Calculated properties

| compound | space group | functional | formation enthalpy [eV per atom] |
|---|---|---|---|
| NbRuGe | P-6m2 | PET-MAD-S 1.6 (machine-learned potential) | -0.4 |